Calculated properties

formula, symmetry, functional, ρ(300 K) [μΩ cm]
hexagonal In₅Sr, "P6/mmm, #191", DFT-PBEsol, 31.8